First-principles data

According to r2SCAN+D3(BJ), a neutral S vacancy (2-fold site) in GaNbS2Se2 (Pm) (24-atom cell) has a calculated highest occupied to lowest unoccupied eigenvalue gap of 0.191 eV.